c-Si, nearest-neighbor $\mathrm{B_{Si}}$–$\mathrm{Te_{Si}}$ pair, charge 0, Cs but nearly C3v symmetry; HSE06 at r2SCAN's lattice; mean B–Si distance over 3 neighbors of the defect B atom in a 64-site cell with one k-point 2.072 angstrom
zinc-blende Si$_{0.5}$Ge$_{0.5}$, $\mathrm{B_{i}}$, an ordered alloy, charge -1, Cs symmetry; RPBE at r2SCAN's lattice (remark: the defect has a further local mode, which wasn't calculated; may depend on the cell's size and k-points); average distance between the defect B atom and 3 neighboring Si atoms 2.053 angstrom